IrAlF6 (10-10) surface in R-3, 7.1 Å thin film / r2SCAN+rVV10 / valence band maximum below the vacuum level 7.20 eV